Computed values

[HISS] monoclinic HfO2 (P21/c), Ta on Hf's site next to interstitial H, net spin 0 μB at charge +2 and 1 μB at charge +1, in a metastable form at charge +1 (remark: one charge is never the lowest (negative U); the pair isn't bound at some charges; such barriers missed their lab check, and real ones can be far lower): electron capture barrier E_b (classical, CCD, initial charge state q = +2) = 0.16 eV, Marcus electron-capture barrier, q = +2 = 0.14 eV